Computed values

At the r2SCAN level, an YSb contact to Si(111) shows an interfacial energy of 0.720 J/m^2.

At the r2SCAN level, Sb on GaP(001) shows an interfacial energy of 0.756 J/m^2.